DFT results

We ran rev-vdW-DF2 on the reaction CH3N* → CH2N* + H* on Ru(10-15) and found that its C-H bond length in the transition state (breaking bond) is 1.51 Å, its ν‡ (magnitude of the imaginary frequency, fixed slab) is 877 cm-1, its net Bader charge of the adsorbate at the transition state is -0.63 e and its change in forward activation energy on including zero-point energy is -0.14 eV.